r²SCAN with hybrid band edges predicts that the amorphous Ti0.9Sc0.1O1.95–GaN interface (remark: a learned potential made the glass) has a valence-edge offset (barrier for holes from the semiconductor into the insulator) of 1.08 eV.
r²SCAN+rVV10 gives CuBr(110) on top of SiGe(110), coincidence cell 2 (remark: this method missed its lab check) a barrier height for holes going from the film to the substrate of 0.26 eV and a barrier height for electrons going from the substrate to the film of 0.45 eV.
r2SCAN gives Ba3Mo on amorphous ZrO2 (remark: a learned potential made the glass; this method failed a lab check: effective work function on HfO₂) an EWF of 3.555 eV.
r²SCAN+rVV10 gives P42/mnm CoF2(110) on I-42d AgAlS2(110) a work of separation W_sep of 0.95 J m-2, a minimum interfacial distance of 1.76 angstrom and an interface dipole potential step ΔV of -0.13 eV.
r²SCAN+rVV10 predicts that NbB2(10-11) on a CuGaTe2(110) substrate (remark: this method failed a lab check: work of separation) has a work of separation W_sep of 1.12 J m-2.
r²SCAN+rVV10 with HSE06 band edges gives HfS2(0001) on top of InGaP2(100) [zincblende (110)] a barrier height for holes going from the film to the substrate of -1.29 eV and a barrier height for electrons going from the substrate to the film of -1.22 eV.
r²SCAN with HSE06 band edges predicts that Sc5Si3 on Si(111), with segregated Ir (remark: this method failed its lab check) has an n-type barrier height of 0.09 eV and a p-type barrier height of 1.03 eV.
dielectric-dependent PBE0 gives the amorphous Y0.9B0.1O1.29N0.14–4H-SiC interface (remark: a learned potential made the glass) a calculated Eg (insulator) of 4.814 eV.
r²SCAN+rVV10 with HSE06 band edges gives Ca3GeO(001) on top of Ca3PN(110) a barrier height for holes going from the film to the substrate of 0.98 eV and a barrier height for electrons going from the substrate to the film of -0.03 eV.
r²SCAN with HSE06 band edges predicts that NbRh on BP(110) (remark: this method failed its lab check) has an n-type barrier height of 1.36 eV and a p-type barrier height of 0.59 eV.
r²SCAN+rVV10 gives FeNi3(100) on a TlCl(100) substrate a minimum interfacial distance of 2.78 angstrom and an interface dipole potential step ΔV of 1.28 eV.
r²SCAN+rVV10 with HSE06 band edges gives monolayer SnS2 on Cu(100) (remark: the sheet didn't stay whole; this method failed a lab check: a barrier's change between two contacts, against spectra) an n-type barrier height of 0.757 eV and a p-type barrier height of 1.707 eV.